alpha-GaN, As$_{\mathrm{N}}$-Zn$_{\mathrm{Ga}}$ complex, charge 0, spin 1/2, about Cs symmetry, nucleus: Ga with 4 N at 1.93 to 1.97 Å, 3.24 Å from the atom with the most spin / DD-PBE0 on HSE06 geometries / quadrupole coupling eQVzz/h of ⁶⁹Ga: -8.22 MHz / net spin on the atom (in its Voronoi cell): -0.001 electrons